DFT results

- N diffusion along the Σ9 (114)[1$\bar{1}$0] STGB in bcc Mo: PBEsol (remark: the same calculation in r2SCAN missed its lab check) E$_m$(N_i) along [1$\bar{1}$0] 1.41 eV, E$_m$(N_i) along [22$\bar{1}$] 3.02 eV